Within r2SCAN, YCl [R-3m, no. 166] (remark: without LO-TO splitting) is found to have a highest phonon wavenumber at q = 0 (without LO–TO splitting) of 257 cm-1. Within PET-MAD-S 1.6 (machine-learned potential), KClF2 [R-3m, no. 166] is found to have a lowest zone-center optical phonon frequency (negative if imaginary) of 83.69 cm-1. Within SCAN0, Na2ZnSiS2Se2 [Fmm2, no. 42] is found to have a computed minimum direct band gap of 3.474 eV. Within SevenNet-l3i5 (machine-learned potential), Sr2LiO2Br [R-3m, no. 166] is found to have a formation energy of -2.32 eV atom⁻¹. Sr2BaIn [P4mm, no. 99] was studied in AM05 (remark: doubtful: it relaxed to a cell whose proportions differ from the given one's by over 8%), where its lowest zone-center optical phonon frequency (negative if imaginary) equals 58.12 cm-1. HfV2Al4 [I4/mmm, no. 139] (constrained to the HfV2Ga4 lattice) was studied in MS-PBEl, where its N(E) within ~0.2 eV of E_F equals 0.451 states/eV per atom. Within r2SCAN, Rb3ClBr2 [P-3m1, no. 164] is found to have an average volume per atom of 39.6 Å3/atom. Within r2SCAN, Mn4Al3GaGe4 [I4mm, no. 107] is found to have an average volume per atom of 14.9 Å3/atom.